Simulation summary

crystal; space group; case; method; remark; substitution energy [eV]
As1 Ga3 P2; P21; Si_Ga (site 2 of 3), 1/12 substitution; PET-MAD-S 1.6 (machine-learned potential); -; 0.83
ordered Hf0.25Ti0.75O2; C222; In_Ti (site 1 of 2), 1/9 substitution; DFT-PBE; doubtful: it includes the strain energy of another functional's geometry; 6.95